DFT (PBEsol) run on Zn₆S₃Se₂Te in P31m, No. 157 finished: formation energy per atom = -0.67 eV/atom
DFT (PBEsol) run on Fe₃Ni₃Zn₂C₂ in Fmmm, No. 69 finished: formation energy per atom = -0.07 eV/atom
SevenNet-l3i5 (machine-learned potential) run on ThOsH6 in R-3m finished: formation energy per atom = -0.35 eV/atom
LAK run on Zr₃FeRh₂ in P4/mmm, No. 123 (remark: doubtful: it includes the strain energy of another functional's geometry) finished: formation energy per atom = -0.50 eV/atom
TM run on Ba2CdH6 in P-3m1 finished: formation energy per atom = -0.41 eV/atom
DFT-LDA run on AuRhS₂ in R3̄m, No. 166 finished: formation energy per atom = -0.48 eV/atom
r2SCAN+D3(BJ)-ATM run on Cs₂TaOF₅ in I4mm, No. 107 finished: formation energy per atom = -3.34 eV/atom
DFT-LDA run on Ni₂Si in P4/nmm, No. 129 (remark: doubtful: it includes the strain energy of another functional's geometry) finished: formation energy per atom = -0.55 eV/atom [expt.: Ni2Si (Pnma): formation enthalpy = -140.7 kJ/mol (298 K)]
HSE06 hybrid DFT run on PbGe₂Si₅ in I4̄2m, No. 121 finished: formation energy per atom = 0.15 eV/atom
PET-OMAD-S (machine-learned potential) run on Mg6ZnAl in Pm-3 finished: formation energy per atom = 0.02 eV/atom
r2SCAN+D4 run on Cs₂Rb₂AuI₂Cl in P2/m, No. 10 finished: formation energy per atom = -1.56 eV/atom
DFT (PBEsol) run on GeO₂ in C2/m, No. 12 finished: formation energy per atom = -1.71 eV/atom [expt.: GeO2 (quartz type, P3121): formation enthalpy = -131.7 kcal/mol, or -1.904 eV/atom]
DFT-LDA run on Zr₂RuRh in Fm3̄m, No. 225 finished: formation energy per atom = -0.69 eV/atom
r2SCAN meta-GGA run on Hf₂ZrSnSe₈ in C2/m, No. 12 (remark: doubtful: it includes the strain energy of another functional's geometry) finished: formation energy per atom = -1.24 eV/atom
r2SCAN+D4 run on BaLaAuS₂Se in Cmcm, No. 63 finished: formation energy per atom = -1.89 eV/atom
rVV10 run on Hf₂VS₃Te₃ in P3m1, No. 156 finished: formation energy per atom = -0.98 eV/atom
DFT (PBEsol) run on Mg₃Zn₃S₄Te₂ in P3m1, No. 156 finished: formation energy per atom = -0.82 eV/atom
r2SCAN meta-GGA run on LiYLuF₇ in Amm2, No. 38 finished: formation energy per atom = -4.01 eV/atom
r2SCAN+SOC run on In₂Al₃N₅ in R3̄m, No. 166 (remark: doubtful: it includes the strain energy of another functional's geometry) finished: formation energy per atom = -0.69 eV/atom
DFT (PBEsol) run on In₅AlAs₆ in Pmm2, No. 25 finished: formation energy per atom = -0.23 eV/atom
rev-vdW-DF2 run on BaZnAlSi₂ in I4̄m2, No. 119 finished: formation energy per atom = -0.28 eV/atom
DFT (PBEsol) run on PrYO₂ in R3̄m, No. 166 finished: formation energy per atom = -2.84 eV/atom
SevenNet-0 (machine-learned potential) run on CsTlSnCl5Br in Imm2 finished: formation energy per atom = -1.33 eV/atom
RPA@r2SCAN run on NiSiP in F-43m finished: formation energy per atom = -0.04 eV/atom
DFT (PBEsol) run on Ni₄In₅Sn₃ in P4̄3m, No. 215 finished: formation energy per atom = -0.20 eV/atom
r2SCAN meta-GGA run on Zn₅S₄Se in R3m, No. 160 finished: formation energy per atom = -0.96 eV/atom
MACE-MPA-0 (machine-learned potential) run on NaGaI₄ in I4̄, No. 82 finished: formation energy per atom = -0.94 eV/atom
PET-OMAD-S (machine-learned potential) run on Zr₂MgAl in Cmmm, No. 65 finished: formation energy per atom = -0.19 eV/atom
rSCAN run on La₂Ni₃Ge in R3̄m, No. 166 (remark: doubtful: it includes the strain energy of another functional's geometry) finished: formation energy per atom = -0.39 eV/atom
vdW-DF-cx run on Ta3NbTe8 in R-3m finished: formation energy per atom = -0.33 eV/atom
HSE06 hybrid DFT run on BaSiF in R3̄m, No. 166 (remark: doubtful: it includes the strain energy of another functional's geometry) finished: formation energy per atom = -2.14 eV/atom
r2SCAN meta-GGA run on ZrCu₂Sn₂ in I4/mmm, No. 139 finished: formation energy per atom = -0.04 eV/atom